According to PBEsol, NaBeSb [P-6m2] (remark: without LO-TO splitting) has a highest Γ-point phonon frequency of 529 1/cm.

According to rVV10, Mg2H2O3 [P-3m1] (-3% uniaxial deformation along [11-20]) (remark: without LO-TO splitting) has a highest Γ-point phonon frequency of 3744 1/cm.